Computed values

Bi2S2Se (Immm), As substituting for Se, 20% As / MN15 / net μ<sub>spin</sub> per cell: 1 Bohr magnetons / highest spin moment of any atom: 0.420 Bohr magnetons
orthorhombic perovskite yttrium scandate, point defect Cr<sub>Sc</sub>, 1 in 8 / r2SCAN / net μ<sub>spin</sub> per cell: 3 Bohr magnetons / highest spin moment of any atom: 2.560 Bohr magnetons
La<sub>4</sub>NS<sub>3</sub>Cl<sub>3</sub> (P6<sub>3</sub>mc), point defect C<sub>N</sub>, 1 in 4 / r2SCAN / net μ<sub>spin</sub> per cell: 1 Bohr magnetons / highest spin moment of any atom: 0.581 Bohr magnetons
RbFeS<sub>2</sub>O<sub>8</sub> (P-3), neutral point defect V<sub>O</sub> (4-fold site), 36-atom cell / r2SCAN (remark: not the ground state) / net μ<sub>spin</sub> per cell: 15 Bohr magnetons / highest spin moment of any atom: 4.095 Bohr magnetons
angelellite (Fe<sub>4</sub>As<sub>2</sub>O<sub>11</sub>), point defect Sn<sub>Fe</sub> (site 2 of 2), 1 in 8 / Hartree-Fock (remark: not the ground state) / net μ<sub>spin</sub> per cell: 34 Bohr magnetons
Ti<sub>3</sub>VO<sub>8</sub> (P2/m), point defect Cl<sub>O</sub> (site 4 of 4), 1 in 32 / LDA+U / net μ<sub>spin</sub> per cell: 5 Bohr magnetons / highest spin moment of any atom: 1.814 Bohr magnetons
In<sub>6</sub>GaAlN<sub>8</sub> (Pm), neutral point defect V<sub>In</sub> (site 4 of 6), 32-atom cell / SCAN+rVV10 / net μ<sub>spin</sub> per cell: 3 Bohr magnetons / highest spin moment of any atom: 0.559 Bohr magnetons
trigonal Se (P3121), Mn substituting for Se, 11.1% Mn / SCAN0 / net μ<sub>spin</sub> per cell: 3 Bohr magnetons / highest spin moment of any atom: 3.833 Bohr magnetons
SrSnO3 (Imma), Ce substituting for Sr, 25% Ce / r2SCAN (remark: doubtful: the moment doesn't fit the electron count, so bands are partly filled on this k-mesh) / net μ<sub>spin</sub> per cell: 1.21 Bohr magnetons / highest spin moment of any atom: 1.100 Bohr magnetons
MgC2 (P42/mnm), Ag substituting for Mg, 1 in 16 / LDA / net μ<sub>spin</sub> per cell: 0.998 Bohr magnetons / highest spin moment of any atom: 0.356 Bohr magnetons
SnZrBr6 (C2/m), In substituting for Sn, 1 in 4 / r²SCAN+rVV10 / net μ<sub>spin</sub> per cell: 1 Bohr magnetons / highest spin moment of any atom: 0.305 Bohr magnetons
In2CrAlO6 (R3), F substituting for O (site 2 of 2), 16.7% F / PBEsol (remark: doubtful: the moment doesn't fit the electron count, so bands are partly filled on this k-mesh) / net μ<sub>spin</sub> per cell: 3.751 Bohr magnetons / highest spin moment of any atom: 2.955 Bohr magnetons
In<sub>3</sub>AlSe<sub>6</sub> (Cm), point defect Hg<sub>In</sub> (4-fold site), 1 in 12 / PBEsol+D3(BJ) (remark: doubtful: the moment doesn't fit the electron count, so bands are partly filled on this k-mesh) / net μ<sub>spin</sub> per cell: 0.815 Bohr magnetons / highest spin moment of any atom: 0.113 Bohr magnetons
RbYTl2Cl6 (R3), neutral Cu interstitial, 30-atom cell / PBEsol (remark: doubtful) / net μ<sub>spin</sub> per cell: 0.333 Bohr magnetons / highest spin moment of any atom: 0.044 Bohr magnetons
MnCN2 (R-3m), O substituting for N, 1 in 16 / DD-RSH-CAM (remark: doubtful) / net μ<sub>spin</sub> per cell: 0.000 Bohr magnetons / highest spin moment of any atom: 4.622 Bohr magnetons
RbGaPH (P3m1), neutral point defect V<sub>H</sub>, 36-atom cell / PBEsol / net μ<sub>spin</sub> per cell: 0.926 Bohr magnetons / highest spin moment of any atom: 0.134 Bohr magnetons